HSE predicts that Ge4S7O in P1 has a computed direct band gap of 3.280 eV.

MS-PBEl gives CaAgPtGe2 in I-4m2 a computed energy band gap of 0.00 eV.